Calculated properties

Calculations on Ag3NbSe2Te2 (Cmm2) with r2SCAN+rVV10 and r2SCAN yield an elastic constant (C11) of 42.7 GPa, an elastic constant (C12) of 21.4 GPa, an elastic constant (C13) of 11.9 GPa, an elastic constant (C22) of 41.1 GPa, an elastic constant (C23) of 12.1 GPa and an elastic constant (C33) of 48.0 GPa.

Calculations on electrons in Mg2SnF6 (P-31m) with r2SCAN with spin–orbit coupling yield a Seebeck coefficient at 600 K (doping 1e+18 per cm³) of -678 μV/K, a Seebeck coefficient at 600 K (doping 1e+19 per cm³) of -480 μV/K, a Seebeck coefficient at 600 K (doping 1e+20 per cm³) of -291 μV/K and a Seebeck coefficient at 600 K (doping 1e+21 per cm³) of -128 μV/K.

Calculations on MgAlCrO4 (Imma) (at 600 K) with r2SCAN+U yield a frequency below which heat is carried in 100 nm grains (50%) of 139 cm-1 and a frequency below which heat is carried in 100 nm grains (90%) of 379 cm-1.

Calculations on holes in lanthanum orthoantimonate (LaSbO4) (P2_1/c) with HSE06 with spin–orbit coupling yield a Seebeck coefficient at 300 K (doping 1e+18 per cm³) of 620 μV/K, a Seebeck coefficient at 300 K (doping 1e+19 per cm³) of 424 μV/K, a Seebeck coefficient at 300 K (doping 1e+20 per cm³) of 246 μV/K and a Seebeck coefficient at 300 K (doping 1e+21 per cm³) of 129 μV/K.

With r2SCAN, we obtain for CdMg2S3 (Fdd2) (at 300 kelvin) a frequency below which heat is carried (50%) of 32 cm-1 and a frequency below which heat is carried (90%) of 123 cm-1.

With r2SCAN, we obtain for Na2S4O6·2H2O (C2) a percent change of axes for 1 percent of volume (a) of 0.65, a percent change of axes for 1 percent of volume (b) of 0.24 and a percent change of axes for 1 percent of volume (c) of -0.01.

With r2SCAN, we obtain for O3-NaScO2 (R-3m) (at 300 K) a median speed (heat carriers along the worst direction) of 3.3 km/s and a median lifetime (heat carriers along the worst direction) of 7.1 ps.

Calculations on Br3H3NSc (P-1) with HSE06 yield an electronic permittivity of 3.25, a refractive index of 1.80, a birefringence of 0.104, a reflectance below the gap of 0.082 and an electronic polarisability of 15.6 Å³ per formula unit.

With r2SCAN, we obtain for B4Cr3 (Immm) a mean phonon frequency (Cr) of 264 cm-1 and a mean phonon frequency (B) of 636 cm-1.

With r2SCAN with spin–orbit coupling, we obtain for CuO2Rh (P6_3/mmc) (remark: The undoped crystal's own electrons and holes change the coefficient by 10 μV/K or more up to 10¹⁹ per cm³ at 900 K, and the second set's often at heavier doping and lower temperature too. Those values, of which some even have their sign reversed, hang on the gap, and on giving electrons and holes the same relaxation time. r2SCAN usually makes a gap too narrow. HSE06 gives these bands a gap of 2.25 eV) a undoped Seebeck coefficient (a, 600 K) of -424 μV/K, a undoped Seebeck coefficient (a, 900 K) of -308 μV/K, a undoped Seebeck coefficient (c, 600 K) of -883 μV/K and a undoped Seebeck coefficient (c, 900 K) of -632 μV/K.

Calculations on BeTe4Zn3 (I-42m) with r2SCAN+rVV10 and r2SCAN yield a largest longitudinal e of 0.09 C/m², a largest longitudinal d of 1.1 pC/N, a largest shear d of 2.2 pC/N, a size of hydrostatic d of 0.0 pC/N, a largest longitudinal g of 12.9 mV m/N and a largest thickness coupling k2 of 0.1 %.

With r2SCAN+U and HSE06, we obtain for Bi2NiO6Pt (R3) a strongest infrared line of 529 cm-1, a strongest infrared line's intensity of 1320 km/mol, a total infrared intensity of 7856 km/mol and a highest polar longitudinal frequency of 632 cm-1.